First-principles data

r²SCAN gives SrPdAg4 (space group F-43m) an optical dielectric constant (real part, 633 nm) of -10 and an imaginary relative permittivity (2nk) at 633 nm of 9.9.
r²SCAN gives In3Ga (space group Cmcm) an optical dielectric constant (real part, 633 nm) of -45 and an imaginary relative permittivity (2nk) at 633 nm of 17.
r²SCAN predicts that YPt2Ga3 (space group No. 191) has an optical dielectric constant (real part, 633 nm) of -2.3 and an imaginary relative permittivity (2nk) at 633 nm of 12.
r²SCAN gives HoP (space group Fm-3m) an optical dielectric constant (real part, 633 nm) of 7.4 and an imaginary relative permittivity (2nk) at 633 nm of 10.
r²SCAN gives Sr2Rh2P (space group No. 15) an optical dielectric constant (real part, 633 nm) of 3.3 and an imaginary relative permittivity (2nk) at 633 nm of 18.
r²SCAN gives Ba2MgNbO6 (space group No. 225) an optical dielectric constant (real part, 633 nm) of 2.8 and an imaginary relative permittivity (2nk) at 633 nm of 0.12.
r²SCAN gives BaAu2Al3 (space group No. 63) an optical dielectric constant (real part, 633 nm) of -1.8 and an imaginary relative permittivity (2nk) at 633 nm of 29.
r²SCAN gives WNi6Al (space group P4/mmm) an optical dielectric constant (real part, 633 nm) of -8.7 and an imaginary relative permittivity (2nk) at 633 nm of 37.
r²SCAN gives Zr3IrAl3 (space group No. 63) an optical dielectric constant (real part, 633 nm) of -0.65 and an imaginary relative permittivity (2nk) at 633 nm of 18.
r²SCAN predicts that ScCo2Al (space group No. 123) has an optical dielectric constant (real part, 633 nm) of 8.6 and an imaginary relative permittivity (2nk) at 633 nm of 23.
r²SCAN predicts that Pd2GaAl4 (space group No. 166) has an optical dielectric constant (real part, 633 nm) of -12 and an imaginary relative permittivity (2nk) at 633 nm of 10.
r²SCAN gives nickel carbide (space group No. 182) an optical dielectric constant (real part, 633 nm) of 0.30 and an imaginary relative permittivity (2nk) at 633 nm of 12.
r²SCAN gives Rh5SnSi (space group No. 123) an optical dielectric constant (real part, 633 nm) of -6.5 and an imaginary relative permittivity (2nk) at 633 nm of 23.
r²SCAN gives Sc3CoGa3Si2 (space group No. 189) an optical dielectric constant (real part, 633 nm) of 12 and an imaginary relative permittivity (2nk) at 633 nm of 23.
r²SCAN gives PdCu2Au9 (space group P4/mmm) an optical dielectric constant (real part, 633 nm) of -8.4 and an imaginary relative permittivity (2nk) at 633 nm of 8.6.
r²SCAN predicts that Na3CeF8 (space group No. 221) has an optical dielectric constant (real part, 633 nm) of 1.8 and an imaginary relative permittivity (2nk) at 633 nm of 0.09.